Relaxed structures from a DFT study of interstitial O near the interface of HfSiO4 on Si(001)

They can include metastable forms and reference structures, such as a clean host or a free molecule. Learned potentials proposed many of the starting structures, and made any amorphous part.

A periodic cell (H4Hf19O89Si123), relaxed in r2SCAN:
235
Lattice="10.8885 0 0 0 10.8885 0 -1.2979 0.0441 32.6726" pbc="T T T"
O 1.249 3.916 0.021
O 3.621 6.79 0.046
O 9.256 1.375 0.102
Si 0.284 5.191 0.426
Si 4.854 5.752 0.422
Si 5.68 10.225 0.409
Si 8.13 2.459 0.603
Si 7.476 8.623 0.593
Si 10.374 0.319 0.671
Si 2.308 2.862 0.73
Si 2.584 7.902 0.7
Si 9.361 4.13 1.687
Si 6.509 1.213 1.755
Si 6.482 6.857 1.772
Si 3.901 9.509 1.803
Si 3.872 4.128 1.891
Si 9.22 9.541 1.866
Si 1.06 1.397 2.025
Si 1.14 6.693 2.027
Si 7.909 5.425 3.023
Si 5.216 2.663 3.143
Si 10.597 8.136 3.183
Si 2.539 10.875 3.157
Si 10.591 2.817 3.281
Si 5.164 8.148 3.266
Si 7.886 10.888 3.266
Si 2.533 5.407 3.372
Si 6.595 4.06 4.488
Si 9.229 6.724 4.473
Si 1.188 9.487 4.465
Si 3.833 1.36 4.567
Si 9.245 1.384 4.606
Si 6.543 9.519 4.626
Si 1.101 4.072 4.666
Si 3.86 6.812 4.673
Si -0.14 10.873 5.791
Si 5.241 5.419 5.934
Si 10.594 5.456 5.938
Si 7.91 8.046 5.855
Si 5.172 0.019 5.975
Si 2.452 2.688 5.975
Si 7.888 2.743 5.969
Si 2.462 8.182 5.96
Si 9.475 9.339 7.014
Si 1.065 1.337 7.324
Si 6.388 1.524 7.337
Si 3.78 4.138 7.283
Si 9.236 4.116 7.33
Si 1.077 6.817 7.286
Si 6.547 6.806 7.337
Si 3.788 9.565 7.338
O 8.493 10.392 7.747
Si 2.425 5.482 8.639
Si -0.245 8.16 8.65
Si 2.426 0.025 8.713
Si -0.309 2.734 8.682
Si 5.075 2.848 8.703
Si 7.885 5.464 8.72
Si 5.156 8.199 8.686
Si 7.626 0.281 8.861
Si 3.778 1.432 10.049
Si 1.071 4.13 10.016
Si 3.751 6.849 10.037
Si 9.229 6.881 10.036
Si 1.034 9.555 10.048
Si 9.172 1.478 10.123
Si 6.479 4.141 10.087
Si 6.446 9.588 10.116
Si -0.358 0.03 11.381
Si 5.104 0.081 11.446
Si 2.449 2.808 11.4
Si -0.286 5.518 11.372
Si 5.109 5.516 11.422
Si 2.389 8.201 11.431
Si 7.863 8.227 11.426
Si 7.805 2.789 11.493
Si 1.058 1.405 12.642
Si 9.216 4.187 12.71
Si 3.798 4.152 12.835
Si 1.04 6.833 12.826
Si 6.467 6.873 12.777
Si 3.763 9.591 12.76
Si 9.201 9.588 12.815
Si 6.447 1.395 12.878
Si -0.268 2.79 13.941
Si 2.381 0.074 14.039
Si 7.817 5.458 14.081
Si 2.437 5.504 14.212
Si -0.351 8.203 14.177
Si 5.136 8.285 14.152
Si 7.817 10.897 14.224
Si 5.114 2.784 14.267
Si 9.281 1.485 15.308
Si 1.024 4.064 15.43
Si 1.102 9.592 15.436
Si 3.628 1.411 15.524
Si 9.059 6.868 15.464
Si 6.568 4.113 15.602
Si 3.828 6.903 15.555
Si 6.49 9.529 15.698
Si -0.176 0.23 16.633
Si -0.528 5.332 16.596
Si 5.591 5.917 16.735
Si 8.325 3 16.813
Si 2.707 8.552 16.834
Si 4.865 10.818 16.834
Si 1.979 2.473 16.905
Si 7.291 7.584 16.911
O 9.331 4.235 17.265
O 0.862 1.305 17.393
O 3.821 9.664 17.535
H 9.918 10.388 17.649
O 0.305 6.203 17.683
O 5.334 0.84 18.12
O 8.179 2.07 18.116
H 5.21 5.569 18.126
O 2.059 8.219 18.3
O 2.354 3.004 18.386
O 7.595 7.573 18.523
Hf 0.564 7.179 19.327
O 3.13 0.656 19.633
Si 4.763 1.012 19.618
O 9.895 8.577 19.781
O -0.329 0.465 19.851
Hf 3.177 9.426 19.9
Hf 8.82 1.736 19.967
Hf 1.496 2.11 19.992
O 9.791 5.897 20.016
O 4.134 7.741 20.105
O 5.073 2.457 20.243
O -0.138 3.273 20.154
O 7.494 0.396 20.307
O 4.315 5.053 20.258
O 1.925 6.257 20.335
Hf 8.224 7.303 20.377
O 1.253 9.227 20.355
O 8.3 3.65 20.464
Si -0.247 9.855 20.52
O 5.185 10.546 20.477
Si 9.692 4.4 20.731
Si 3.496 6.374 20.744
Si 4.223 3.628 21.02
O 2.682 3.18 21.106
O 7.589 9.001 21.286
Si 6.606 10.371 21.447
O 7.03 6.236 21.664
O 1.374 0.959 21.9
O 9.32 1.671 22.114
O 3.155 9.767 22.059
O -0.642 9.915 22.082
O 9.942 4.741 22.305
O 3.603 6.567 22.326
O 9.281 7.37 22.361
O 4.89 3.889 22.508
O 5.722 9.251 22.61
Si 2.658 0.304 22.723
O 6.902 0.576 22.66
O 3.831 1.357 22.919
Si 8.008 1.674 23.131
Si 9.646 6.043 23.233
Hf 7.332 8.012 23.206
Hf -0.19 0.404 23.325
Hf 6.537 5.048 23.333
Hf 4.117 8.195 23.322
O 7.317 3.111 23.381
O 5.722 6.97 23.906
O 2.07 7.994 24.024
O 8.234 5.906 24.065
O 1.848 10.907 24.113
Hf 4.583 2.675 24.202
O 0.031 6.186 24.194
O 8.896 1 24.359
O 7.824 9.148 24.673
Si 1.336 6.816 24.887
O 5.678 1.287 25.017
O -0.237 10.022 24.958
O 5.618 4.385 25.171
O 2.436 5.66 25.21
O 3.975 9.208 25.16
O 3.016 3.109 25.325
Hf 1.748 9.428 25.726
Hf 8.862 10.322 25.8
Si 2.529 4.383 26.203
O 0.964 7.676 26.209
Si 5.913 1.085 26.581
Si 4.54 9.25 26.682
O 7.453 0.683 26.923
O 1.07 4.264 26.929
O -1.044 1.168 26.951
O 5.663 8.141 27.05
O 5.081 10.706 27.084
Hf 5.715 4.411 27.212
O 1.215 10.617 27.226
O 5.611 2.483 27.295
O 3.589 4.606 27.442
O 8.989 9.169 27.403
O 3.171 9.085 27.515
O 7.635 4.694 27.73
Si 0.219 0.767 27.82
O 1.145 2.006 28.391
O 5.202 6.129 28.64
Si 5.815 7.636 28.61
Hf 8.42 1.084 28.68
Hf 0.609 4.08 28.776
O 9.579 3.189 28.889
Si 8.486 8.879 28.902
O 3.559 0.842 29.036
Si 8.655 4.582 28.981
O -0.914 5.595 29.046
O 7.4 7.664 28.987
O -0.575 0.292 29.186
O 5.258 3.794 29.533
O 7.854 10.252 29.471
Si 2.332 1.686 29.564
O 1.632 5.702 29.631
O 4.924 8.557 29.573
Hf 3.369 9.773 29.644
Hf 3.69 5.034 29.691
O 7.176 2.061 29.769
O -1.067 8.494 29.809
O 2.422 3.297 29.889
O 1.642 8.759 29.914
O 7.73 4.536 30.324
Si 6.553 3.385 30.419
Hf 0.191 6.999 30.384
O 1.608 0.648 30.591
Hf 0.224 10.08 30.725
O 3.897 10.264 31.533
O 4.008 5.362 31.58
O -0.938 6.076 31.701
H 6.618 8.253 31.904
O 6.12 3.159 31.951
O 0.426 8.398 32.042
O -1.005 10.761 32.041
H 1.726 2.183 32.332

A periodic cell (H4Hf19O89Si123), relaxed in r2SCAN:
235
Lattice="10.8885 0 0 0 10.8885 0 -1.2979 0.0441 32.6726" pbc="T T T"
O 1.235 3.881 0.014
O 3.631 6.798 0.044
O 9.301 1.423 0.105
Si 0.289 5.172 0.415
Si 4.856 5.751 0.42
Si 5.662 10.223 0.415
Si 8.15 2.48 0.605
Si 7.462 8.627 0.6
Si 10.387 0.331 0.673
Si 2.315 2.847 0.723
Si 2.579 7.895 0.696
Si 6.536 1.212 1.723
Si 9.361 4.16 1.718
Si 6.483 6.852 1.779
Si 3.876 9.503 1.815
Si 3.868 4.128 1.882
Si 9.217 9.552 1.857
Si 1.074 1.392 2.033
Si 1.138 6.666 2.012
Si 5.259 2.669 3.088
Si 7.919 5.47 3.079
Si 10.579 8.102 3.146
Si 2.509 10.853 3.19
Si 7.893 0.015 3.265
Si 10.611 2.826 3.277
Si 5.152 8.133 3.261
Si 2.522 5.394 3.376
Si 3.901 1.354 4.489
Si 6.598 4.06 4.487
Si 1.126 9.42 4.461
Si 9.271 1.407 4.601
Si 9.224 6.798 4.556
Si 6.537 9.516 4.599
Si 1.099 4.066 4.693
Si 3.85 6.796 4.674
Si -0.217 10.79 5.785
Si 5.187 0.012 5.936
Si 2.564 2.671 5.879
Si 5.238 5.41 5.934
Si 7.912 2.761 5.967
Si 10.59 5.471 5.975
Si 2.448 8.164 5.958
Si 7.893 8.166 5.958
Si 1.301 1.12 7.077
Si 6.523 1.401 7.297
Si 3.823 4.085 7.29
Si 1.056 6.844 7.315
Si 6.504 6.837 7.333
Si 3.827 9.531 7.306
Si 9.277 9.57 7.267
Si 9.128 4.237 7.367
O 0.233 2.039 7.865
Si 7.896 0.048 8.64
Si 2.426 5.466 8.636
Si 5.173 2.759 8.667
Si -0.295 8.215 8.662
Si 5.15 8.19 8.69
Si 2.497 10.849 8.698
Si 7.809 5.547 8.755
Si 10.345 2.989 8.911
Si 3.803 1.427 10.021
Si 3.741 6.84 10.037
Si 1.039 9.561 10.046
Si 6.53 9.586 10.027
Si 9.098 1.424 10.132
Si 6.464 4.127 10.087
Si 1.069 4.211 10.1
Si 9.228 6.902 10.061
Si -0.344 0.05 11.378
Si 5.159 0.072 11.387
Si 2.46 2.805 11.385
Si 5.097 5.504 11.422
Si -0.293 5.57 11.432
Si 2.385 8.199 11.431
Si 7.862 8.236 11.435
Si 7.754 2.749 11.502
Si 1.077 1.409 12.64
Si 9.211 4.156 12.691
Si 3.805 9.585 12.717
Si 3.789 4.148 12.839
Si 6.468 6.861 12.77
Si 9.209 9.602 12.813
Si 6.417 1.386 12.899
Si 1.037 6.871 12.866
Si -0.256 2.788 13.939
Si 2.414 0.068 14.011
Si 7.818 5.438 14.068
Si 5.143 8.276 14.143
Si 2.432 5.508 14.217
Si -0.355 8.231 14.202
Si 7.82 10.903 14.226
Si 5.096 2.782 14.28
Si 9.29 1.488 15.308
Si 1.022 4.068 15.434
Si 1.126 9.613 15.432
Si 3.621 1.403 15.53
Si 9.055 6.862 15.452
Si 6.565 4.107 15.601
Si 3.83 6.903 15.552
Si 6.495 9.524 15.693
Si -0.161 0.241 16.634
Si -0.532 5.335 16.595
Si 5.59 5.913 16.733
Si 8.328 3.001 16.812
Si 2.714 8.552 16.832
Si 4.87 10.814 16.832
Si 1.98 2.479 16.909
Si 7.29 7.577 16.904
O 9.325 4.241 17.267
O 0.853 1.326 17.416
O 3.831 9.658 17.538
H 9.939 10.373 17.637
O 0.301 6.21 17.677
O 5.34 0.838 18.117
O 8.185 2.065 18.111
H 5.206 5.566 18.123
O 2.059 8.221 18.296
O 2.369 3.011 18.386
O 7.601 7.564 18.516
Hf 0.564 7.18 19.324
O 3.132 0.653 19.625
Si 4.765 1.01 19.614
O -0.331 0.461 19.849
O 9.895 8.575 19.779
Hf 3.179 9.424 19.898
Hf 8.82 1.733 19.964
Hf 1.497 2.106 19.983
O 9.793 5.895 20.012
O -0.136 3.27 20.149
O 4.136 7.739 20.099
O 5.074 2.454 20.239
O 7.494 0.394 20.303
O 4.315 5.051 20.253
O 1.926 6.256 20.329
Hf 8.225 7.3 20.372
O 1.253 9.224 20.352
O 8.302 3.648 20.459
Si -0.247 9.853 20.518
O 5.185 10.544 20.474
Si 9.694 4.398 20.726
Si 3.497 6.372 20.739
Si 4.222 3.625 21.014
O 2.682 3.175 21.101
O 7.589 8.997 21.281
Si 6.606 10.368 21.444
O 7.03 6.233 21.659
O 1.374 0.955 21.894
O 9.32 1.67 22.111
O 3.155 9.764 22.055
O -0.642 9.912 22.081
O 9.944 4.738 22.3
O 3.604 6.566 22.32
O 9.281 7.367 22.357
O 4.89 3.887 22.502
O 5.722 9.248 22.607
Si 2.657 0.301 22.718
O 6.903 0.572 22.657
O 3.832 1.353 22.914
Si 8.008 1.671 23.128
Si 9.647 6.04 23.229
Hf 7.333 8.009 23.202
Hf -0.189 0.403 23.321
Hf 6.537 5.046 23.328
Hf 4.117 8.192 23.32
O 7.315 3.108 23.377
O 5.723 6.968 23.902
O 2.07 7.992 24.02
O 8.235 5.903 24.06
O 1.848 10.906 24.108
Hf 4.585 2.672 24.195
O 0.032 6.184 24.19
O 8.897 0.998 24.356
O 7.826 9.145 24.668
Si 1.337 6.813 24.883
O 5.679 1.286 25.014
O -0.236 10.021 24.955
O 5.618 4.383 25.166
O 2.438 5.658 25.206
O 3.974 9.207 25.157
O 3.018 3.106 25.318
Hf 1.747 9.426 25.723
Hf 8.862 10.32 25.797
Si 2.532 4.38 26.197
O 0.965 7.673 26.205
Si 5.913 1.084 26.578
Si 4.54 9.249 26.68
O 7.454 0.682 26.919
O -1.044 1.165 26.948
O 1.072 4.259 26.921
O 5.66 8.138 27.048
O 5.082 10.705 27.081
Hf 5.716 4.41 27.206
O 1.212 10.609 27.227
O 5.614 2.482 27.295
O 3.59 4.601 27.438
O 8.987 9.168 27.401
O 3.171 9.085 27.513
O 7.638 4.696 27.715
Si 0.218 0.763 27.818
O 1.147 2.002 28.386
O 5.202 6.126 28.636
Si 5.812 7.633 28.608
Hf 8.419 1.085 28.677
Hf 0.612 4.077 28.768
O 9.581 3.193 28.877
Si 8.483 8.879 28.899
O 3.562 0.836 29.037
Si 8.66 4.587 28.965
O -0.908 5.598 29.028
O 7.397 7.664 28.985
O -0.578 0.293 29.185
O 5.264 3.792 29.535
O 7.851 10.253 29.467
Si 2.333 1.68 29.56
O 1.635 5.698 29.625
O 4.921 8.553 29.571
Hf 3.364 9.768 29.644
Hf 3.693 5.028 29.689
O 7.185 2.065 29.776
O -1.072 8.493 29.808
O 2.424 3.291 29.884
O 1.637 8.751 29.908
O 7.738 4.548 30.308
Si 6.565 3.395 30.417
Hf 0.192 6.995 30.372
O 1.607 0.639 30.582
Hf 0.22 10.074 30.721
O 3.88 10.25 31.538
O 4.008 5.358 31.578
O -0.924 6.054 31.688
H 6.597 8.259 31.909
O 6.146 3.188 31.955
O 0.421 8.389 32.037
O -0.997 10.763 32.043
H 1.737 2.17 32.326

A periodic cell (H4Hf19O89Si123), relaxed in HSE06:
235
Lattice="10.8885 0 0 0 10.8885 0 -1.2979 0.0441 32.6726" pbc="T T T"
O 9.303 1.419 0.137
O 1.223 3.882 0.057
O 3.631 6.799 0.08
Si 0.283 5.175 0.443
Si 4.851 5.75 0.44
Si 5.655 10.223 0.441
Si 8.152 2.478 0.621
Si 7.453 8.632 0.635
Si 10.385 0.327 0.702
Si 2.575 7.895 0.716
Si 2.306 2.851 0.753
Si 6.535 1.212 1.74
Si 9.357 4.161 1.738
Si 6.477 6.851 1.801
Si 3.873 9.501 1.839
Si 3.864 4.13 1.904
Si 9.21 9.555 1.887
Si 1.133 6.67 2.034
Si 1.069 1.391 2.061
Si 5.257 2.67 3.103
Si 7.915 5.47 3.096
Si 10.574 8.104 3.167
Si 2.506 10.852 3.21
Si 7.887 0.019 3.285
Si 10.605 2.829 3.296
Si 5.147 8.131 3.28
Si 2.519 5.397 3.393
Si 3.899 1.355 4.503
Si 6.595 4.06 4.5
Si 1.123 9.42 4.477
Si 9.266 1.409 4.617
Si 9.22 6.797 4.571
Si 6.532 9.516 4.613
Si 1.097 4.069 4.705
Si 3.846 6.797 4.69
Si -0.22 10.793 5.795
Si 5.184 0.012 5.946
Si 2.562 2.672 5.888
Si 5.236 5.409 5.943
Si 7.908 2.763 5.978
Si 10.587 5.473 5.984
Si 2.445 8.165 5.97
Si 7.89 8.166 5.968
Si 1.3 1.12 7.084
Si 6.521 1.401 7.304
Si 3.822 4.086 7.295
Si 1.054 6.844 7.322
Si 6.503 6.836 7.338
Si 3.826 9.53 7.313
Si 9.275 9.57 7.272
Si 9.128 4.236 7.374
O 0.236 2.035 7.877
Si 7.894 0.047 8.642
Si 2.425 5.467 8.638
Si 5.17 2.759 8.67
Si -0.297 8.216 8.665
Si 5.149 8.189 8.692
Si 2.497 10.847 8.701
Si 7.808 5.546 8.758
Si 10.345 2.988 8.915
Si 3.801 1.427 10.02
Si 3.74 6.84 10.036
Si 1.038 9.561 10.047
Si 6.529 9.585 10.025
Si 9.096 1.424 10.132
Si 6.464 4.126 10.086
Si 1.069 4.212 10.099
Si 9.227 6.902 10.059
Si -0.345 0.05 11.374
Si 5.16 0.072 11.378
Si 2.46 2.806 11.382
Si 5.096 5.504 11.415
Si -0.293 5.57 11.423
Si 2.385 8.198 11.426
Si 7.861 8.236 11.429
Si 7.752 2.747 11.498
Si 1.077 1.409 12.633
Si 9.211 4.156 12.679
Si 3.807 9.585 12.706
Si 3.791 4.149 12.831
Si 6.468 6.862 12.76
Si 9.207 9.602 12.804
Si 6.414 1.384 12.89
Si 1.038 6.868 12.856
Si -0.258 2.79 13.926
Si 2.419 0.07 13.996
Si 7.818 5.438 14.053
Si 5.145 8.277 14.129
Si 2.434 5.509 14.204
Si -0.355 8.229 14.183
Si 7.814 10.899 14.214
Si 5.097 2.784 14.268
Si 9.282 1.487 15.287
Si 1.023 4.07 15.417
Si 9.054 6.863 15.432
Si 1.129 9.609 15.404
Si 3.624 1.407 15.515
Si 3.834 6.907 15.533
Si 6.571 4.108 15.583
Si 6.492 9.52 15.681
Si -0.162 0.234 16.594
Si -0.532 5.337 16.573
Si 5.596 5.915 16.707
Si 8.33 3 16.796
Si 2.716 8.557 16.814
Si 4.868 10.816 16.821
Si 1.973 2.472 16.886
Si 7.295 7.575 16.89
O 9.326 4.241 17.232
O 0.853 1.315 17.361
O 3.825 9.665 17.519
H 9.95 10.37 17.608
O 0.287 6.211 17.664
O 5.336 0.832 18.11
O 8.194 2.08 18.105
H 5.203 5.562 18.093
O 2.061 8.223 18.273
O 2.345 2.996 18.368
O 7.614 7.562 18.499
Hf 0.574 7.182 19.303
O 3.141 0.661 19.625
Si 4.772 1.015 19.608
O -0.334 0.462 19.837
O 9.907 8.574 19.771
Hf 3.186 9.432 19.888
Hf 8.822 1.74 19.959
Hf 1.511 2.12 19.99
O 9.803 5.899 20.011
O 4.138 7.747 20.074
O 5.077 2.463 20.226
O -0.129 3.272 20.155
O 7.49 0.408 20.305
O 4.329 5.063 20.252
O 1.94 6.265 20.307
O 1.26 9.233 20.327
Hf 8.234 7.305 20.36
O 8.318 3.655 20.458
Si -0.238 9.856 20.504
O 5.189 10.553 20.472
Si 9.706 4.404 20.725
Si 3.505 6.386 20.723
Si 4.237 3.636 21.008
O 2.698 3.19 21.093
O 7.588 9.001 21.269
Si 6.612 10.374 21.44
O 7.048 6.243 21.66
O 1.38 0.964 21.889
O 9.32 1.666 22.109
O 3.159 9.774 22.05
O -0.624 9.915 22.064
O 9.954 4.748 22.297
O 3.608 6.598 22.3
O 9.285 7.374 22.347
O 4.902 3.89 22.497
O 5.73 9.253 22.603
Si 2.657 0.306 22.714
O 6.912 0.569 22.659
O 3.821 1.362 22.927
Si 8.013 1.671 23.127
Si 9.654 6.051 23.22
Hf 7.34 8.014 23.191
Hf -0.189 0.403 23.313
Hf 6.553 5.048 23.324
Hf 4.126 8.202 23.325
O 7.324 3.107 23.373
O 5.731 6.97 23.886
O 2.083 7.99 24.033
O 8.245 5.91 24.052
O 1.84 10.904 24.096
Hf 4.58 2.685 24.197
O 0.038 6.196 24.178
O 8.903 0.999 24.352
O 7.846 9.134 24.666
Si 1.335 6.819 24.887
O 5.671 1.306 25.021
O -0.238 10.033 24.951
O 5.628 4.387 25.163
O 2.426 5.663 25.224
O 3.966 9.212 25.171
O 3.02 3.123 25.323
Hf 1.738 9.434 25.72
Hf 8.859 10.319 25.798
Si 2.531 4.385 26.21
O 0.953 7.684 26.198
Si 5.911 1.094 26.58
Si 4.523 9.267 26.695
O 7.445 0.674 26.921
O 1.081 4.252 26.939
O -1.058 1.164 26.966
O 5.639 8.155 27.065
O 5.067 10.725 27.081
Hf 5.718 4.419 27.208
O 1.199 10.627 27.213
O 5.63 2.493 27.299
O 3.596 4.606 27.444
O 8.983 9.178 27.413
O 3.157 9.107 27.526
O 7.637 4.704 27.726
Si 0.208 0.763 27.83
O 1.133 1.998 28.407
O 5.194 6.131 28.642
Si 5.797 7.641 28.619
Hf 8.412 1.082 28.681
Hf 0.605 4.076 28.781
O 9.575 3.194 28.88
Si 8.477 8.884 28.907
Si 8.656 4.584 28.973
O -0.913 5.59 29.048
O 7.38 7.679 28.988
O 3.544 0.833 29.067
O -0.584 0.289 29.194
O 7.852 10.256 29.479
Si 2.316 1.677 29.58
O 5.266 3.802 29.553
O 1.625 5.693 29.643
O 4.902 8.549 29.585
Hf 3.69 5.024 29.707
Hf 3.354 9.769 29.674
O 7.185 2.069 29.78
O -1.084 8.488 29.821
O 2.415 3.289 29.891
O 1.622 8.763 29.925
O 7.737 4.544 30.316
Si 6.568 3.393 30.427
Hf 0.179 6.99 30.392
O 1.59 0.641 30.603
Hf 0.203 10.073 30.739
O 3.99 5.357 31.596
O 3.873 10.247 31.567
O -0.923 6.05 31.715
H 6.591 8.267 31.946
O 6.159 3.181 31.966
O 0.425 8.383 32.051
O -1 10.751 32.078
H 1.717 2.178 32.347

A periodic cell (H4Hf19O89Si123, charge +1, net moment 1 μB), relaxed in HSE06:
235
Lattice="10.8885 0 0 0 10.8885 0 -1.2979 0.0441 32.6726" pbc="T T T"
O 9.306 1.414 0.139
O 1.227 3.875 0.058
O 3.64 6.796 0.089
Si 0.289 5.17 0.434
Si 4.859 5.744 0.435
Si 5.659 10.218 0.436
Si 8.156 2.476 0.616
Si 7.458 8.627 0.627
Si 10.389 0.323 0.698
Si 2.311 2.842 0.747
Si 2.579 7.892 0.711
Si 6.539 1.206 1.734
Si 9.364 4.156 1.732
Si 6.484 6.845 1.794
Si 3.878 9.495 1.836
Si 3.87 4.122 1.897
Si 9.214 9.549 1.881
Si 1.138 6.665 2.029
Si 1.074 1.387 2.058
Si 5.262 2.661 3.097
Si 7.921 5.464 3.088
Si 10.579 8.097 3.161
Si 2.512 10.846 3.206
Si 7.892 0.013 3.278
Si 10.609 2.824 3.291
Si 5.154 8.124 3.272
Si 2.524 5.387 3.386
Si 3.9 1.351 4.497
Si 6.597 4.055 4.488
Si 1.124 9.418 4.47
Si 9.266 1.406 4.608
Si 9.222 6.794 4.562
Si 6.535 9.512 4.602
Si 1.099 4.066 4.699
Si 3.848 6.792 4.679
Si -0.22 10.789 5.79
Si 2.563 2.667 5.884
Si 5.239 5.401 5.935
Si 5.188 10.893 5.94
Si 7.909 2.759 5.971
Si 10.589 5.468 5.979
Si 2.449 8.159 5.963
Si 7.893 8.161 5.961
Si 1.299 1.117 7.076
Si 6.518 1.401 7.293
Si 3.82 4.086 7.285
Si 1.052 6.844 7.312
Si 6.502 6.832 7.324
Si 3.83 9.523 7.302
Si 9.271 9.569 7.262
Si 9.127 4.233 7.363
O 0.249 2.018 7.902
Si 7.892 0.044 8.639
Si 2.426 5.466 8.635
Si 5.168 2.755 8.667
Si -0.298 8.213 8.661
Si 5.152 8.182 8.688
Si 2.503 10.837 8.691
Si 7.808 5.542 8.751
Si 10.342 2.986 8.91
Si 3.792 1.425 10.008
Si 3.736 6.844 10.027
Si 9.218 6.904 10.049
Si 1.036 9.563 10.034
Si 6.522 9.586 10.014
Si 9.086 1.427 10.124
Si 6.458 4.13 10.076
Si 1.062 4.217 10.089
Si -0.35 0.049 11.371
Si 5.15 0.071 11.378
Si 2.454 2.807 11.38
Si 5.092 5.505 11.417
Si -0.298 5.571 11.421
Si 2.382 8.201 11.426
Si 7.854 8.235 11.428
Si 7.746 2.747 11.497
Si 1.067 1.412 12.623
Si 9.2 4.164 12.67
Si 3.798 9.589 12.702
Si 3.783 4.152 12.824
Si 1.031 6.872 12.846
Si 6.455 6.871 12.755
Si 9.197 9.603 12.794
Si 6.401 1.389 12.88
Si -0.269 2.794 13.933
Si 2.408 0.075 14.005
Si 7.812 5.441 14.059
Si 5.134 8.28 14.139
Si 2.429 5.515 14.206
Si -0.362 8.228 14.18
Si 7.801 10.899 14.207
Si 5.09 2.788 14.27
Si 9.266 1.481 15.275
Si 1.023 4.072 15.408
Si 9.046 6.87 15.426
Si 1.117 9.604 15.397
Si 3.618 1.416 15.511
Si 3.823 6.909 15.539
Si 6.563 4.112 15.582
Si 6.488 9.523 15.676
Si -0.184 0.225 16.586
Si -0.533 5.343 16.582
Si 5.585 5.914 16.716
Si 8.328 2.993 16.805
Si 2.704 8.565 16.825
Si 4.862 10.822 16.827
Si 1.958 2.469 16.897
Si 7.29 7.575 16.903
O 9.327 4.238 17.215
O 0.838 1.308 17.319
O 3.818 9.671 17.496
H 9.932 10.368 17.607
O 0.282 6.223 17.659
O 5.332 0.832 18.112
O 8.2 2.073 18.105
H 5.191 5.553 18.098
O 2.043 8.238 18.274
O 2.323 2.984 18.375
O 7.614 7.565 18.501
Hf 0.572 7.186 19.316
O 3.14 0.664 19.628
Si 4.771 1.018 19.616
O -0.328 0.461 19.841
O 9.905 8.579 19.774
Hf 3.185 9.442 19.939
Hf 8.825 1.735 19.976
Hf 1.515 2.129 20.034
O 9.805 5.9 20.01
O 4.138 7.752 20.052
O 5.077 2.468 20.224
O -0.124 3.277 20.166
O 4.34 5.068 20.249
O 7.486 0.409 20.309
O 1.948 6.265 20.297
O 1.256 9.22 20.349
Hf 8.233 7.306 20.376
O 8.32 3.655 20.45
Si -0.241 9.856 20.516
O 5.186 10.557 20.481
Si 9.704 4.407 20.73
Si 3.514 6.393 20.715
Si 4.251 3.647 21.015
O 2.709 3.207 21.108
O 7.589 9.004 21.276
Si 6.611 10.375 21.451
O 7.052 6.244 21.663
O 1.386 0.968 21.901
O 9.32 1.667 22.11
O 3.16 9.78 22.064
O -0.628 9.922 22.073
O 9.947 4.751 22.3
O 3.616 6.614 22.289
O 9.29 7.377 22.344
O 4.915 3.896 22.502
O 5.729 9.254 22.609
Si 2.662 0.314 22.733
O 6.914 0.573 22.664
O 3.828 1.368 22.928
Si 8.017 1.672 23.135
Si 9.659 6.056 23.224
Hf 7.345 8.016 23.202
Hf -0.188 0.402 23.331
Hf 6.562 5.046 23.34
Hf 4.136 8.197 23.345
O 7.336 3.112 23.379
O 5.735 6.97 23.896
O 2.093 7.991 24.04
O 8.25 5.926 24.057
O 1.843 10.911 24.11
Hf 4.583 2.69 24.206
O 0.047 6.2 24.174
O 8.91 1 24.357
O 7.846 9.142 24.668
Si 1.343 6.819 24.891
O 5.673 1.307 25.024
O -0.236 10.03 24.959
O 5.632 4.389 25.165
O 2.433 5.662 25.223
O 3.97 9.219 25.179
O 3.023 3.122 25.328
Hf 1.743 9.432 25.733
Hf 8.861 10.319 25.809
Si 2.533 4.386 26.213
O 0.959 7.68 26.203
Si 5.914 1.097 26.584
Si 4.53 9.272 26.702
O 7.448 0.676 26.923
O 1.081 4.254 26.937
O -1.056 1.162 26.968
O 5.644 8.159 27.071
O 5.069 10.729 27.088
Hf 5.722 4.423 27.214
O 1.195 10.615 27.229
O 5.635 2.497 27.3
O 3.597 4.606 27.448
O 8.981 9.175 27.417
O 3.162 9.109 27.531
O 7.639 4.709 27.73
Si 0.208 0.763 27.835
O 1.137 1.998 28.403
O 5.193 6.133 28.644
Si 5.797 7.643 28.624
Hf 8.411 1.085 28.685
Hf 0.607 4.074 28.778
O 9.576 3.197 28.881
Si 8.474 8.885 28.912
Si 8.658 4.587 28.976
O -0.91 5.593 29.049
O 7.38 7.68 28.999
O 3.55 0.833 29.067
O -0.586 0.297 29.201
O 7.852 10.258 29.482
Si 2.32 1.677 29.576
O 5.27 3.805 29.552
O 1.628 5.693 29.642
O 4.901 8.55 29.59
Hf 3.689 5.024 29.702
Hf 3.352 9.77 29.669
O 7.186 2.07 29.787
O -1.084 8.491 29.824
O 2.416 3.288 29.891
O 1.62 8.758 29.924
O 7.741 4.547 30.32
Si 6.57 3.397 30.427
Hf 0.181 6.99 30.381
O 1.595 0.637 30.597
Hf 0.205 10.071 30.734
O 3.996 5.352 31.596
O 3.871 10.246 31.569
O -0.917 6.049 31.713
H 6.599 8.26 31.94
O 6.16 3.184 31.968
O 0.43 8.38 32.051
O -0.99 10.746 32.083
H 1.721 2.166 32.343
